Simulation summary

According to DFT-LDA, TiSnS4 (I-4) (remark: without LO-TO splitting) has a highest-frequency Γ mode without LO–TO splitting of 431 cm⁻¹.
According to DFT-LDA, AgCrSeTe (R3m) (remark: without LO-TO splitting) has a highest-frequency Γ mode without LO–TO splitting of 260 cm⁻¹.